Simulation summary

amorphous oxide with a metal composition of In:Ga:Zn = 4:2:3, O atom (bonded to 2 In and 1 Ga; 2.32 Å from the defect) at interstitial H (charge -1; as H on metal; nearest metals In at 1.8 Å, In at 2.0 Å, Ga at 2.1 Å, In at 2.6 Å and In at 3.5 Å)
functional: r²SCAN
remark: not checked against measurements; a learned potential made the glass; usually not the lowest form at this charge; without the cell's charged background, about 0.2 eV higher per unit of positive charge; with the core hole its sign may differ
initial-state O 1s binding-energy shift (relative to its element's mean in the defect-free film): -0.17 eV
initial-state O 1s binding-energy shift (relative to the same atom without the defect): -0.43 eV

vapor-phase H$_2$ addition to MoO$_2$I$_2$ producing MoH(O)(OH)I$_2$
functional: PW6B95-D3(BJ)//ωB97X-D3(BJ)
remark: not checked against measurements
reaction enthalpy at 298 K: 32.0 kJ/mol

perovskite SrTiO3 with 1 Mg for Ti and 1 W for Ti in 4 formula units, lowest arrangement found, stress-free, space group P-1, pseudocubic axes a ≤ b ≤ c
functional: r2SCAN+rVV10
remark: not checked against measurements; its symmetry isn't settled
lattice constant a: 3.909 Å
lattice constant b: 3.909 Å
lattice constant c: 3.949 Å
volume per formula unit: 60.35 Å³
mean bond angle at the anions that join octahedra: 171.3 degrees

gaseous SnH2(SiH3), name: dihydrido(silyl)tin
functional: ωB97M-V//ωB97X-D3(BJ)
remark: not checked against measurements
vertical ionization energy: 7.87 eV
adiabatic ionization energy: 7.13 eV
vertical electron affinity: 1.45 eV
adiabatic electron affinity: 2.14 eV
anion vertical detachment energy: 2.69 eV